Q: What does ωB97M-V/SMD//B3LYP-D4 give for the intermediate in the aqueous cleavage of the Si-H bond of Si(SiH3)3-H (a cluster model of silicon) by water (4 further explicit waters, in pure water, associative path; at this point: adduct)?
A: The Si-H Wiberg bond order (bond to the leaving group) is 0.88, the intrinsic atomic orbital (IAO) charge on the Si center is 0.38 e, the q_IAO(leaving H) is -0.16 e and the Si–O Wiberg index for the newly created bond is 0.37.

Task: estimate the ωB97M-V/SMD//B3LYP-D4 result for the second transition state in the aqueous oxidation of the Si-H bond of Si-H at a corner of a ten-atom cage cut from silicon and capped with H, as on a (111) face (a cluster model of silicon) by H2O2 with NH3 (3 further explicit waters, etchant at 1 mol/L, its parts already together, multistep oxidation; at this point: H-O forms, Si-H breaks, O-O breaks and H transfer) (remark: probably too high, as this functional overestimates saddles with a long O-O bond).
Answer: Si-H Wiberg bond order (bond to the leaving group) 0.59, intrinsic atomic orbital (IAO) charge on the Si center 0.42 e and q_IAO(leaving H) -0.08 e